Simulation summary

## dissociation of adsorbed BH₃ into adsorbed BH₂ and H on F-precovered Rh(111) (11.9 F atoms per nm²), A = 1.01 nm²
rev-vdW-DF2 results
dTS(B-H), breaking bond: 2.15 Å
magnitude of the TS imaginary frequency with the slab atoms held fixed: 367 cm^-1
Bader charge on the adsorbate in the transition state (net): 0.37 e
E_ZPE(TS) − E_ZPE(IS): -0.08 eV